Computed values

tetragonal Ag1 F4 Li2 (space group I4/mmm, #139) was studied in r²SCAN, where its largest atomic moment equals 0.57 μB, its magnetisation equals 0.00 T and its lead of parallel spins over the best other order equals -15 meV per magnetic atom.

Within r²SCAN, Al3AsP2 (space group P42/mmc) is found to have a density of 2.30 g/cm³, an energy above competing phases of 206 meV/atom and a cohesive energy of 3.91 eV/atom.

tetragonal Bi2 K2 La1 Li1 (space group P-4m2, #115) was studied in r2SCAN+rVV10, where its formation energy equals -0.8 eV per atom.

Within PBEsol+DMFT at 600 K, paramagnetic, TiCl2 (space group P-3m1) (double counting: following, kelvin: 600) is found to have a gap of the paramagnet by DMFT of 1.5 eV, a paramagnet's largest lasting local moment along one axis by DMFT of 2.0 μB and a largest instantaneous local moment along one axis by DMFT of 2.08 μB.